{"formula": "AlBN2(11-20)", "sg": "P3m1", "case": "7.1 Å film", "xc": "TPSS", "ionization energy [eV]": 4.92}